First-principles data

ordered In0.5Al0.25Ga0.25P0.5As0.5 (Cmm2) was studied in PET-OMat-S (machine-learned potential), where its relative energy E_rel (reference: P2 ordering) equals 0.034 meV/atom.
Within rev-vdW-DF2, the hafnium zirconium tin sulfide Hf2ZrSnS8 (P2/m) is found to have a relative energy E_rel (reference: P2 ordering) of -0.769 meV/atom.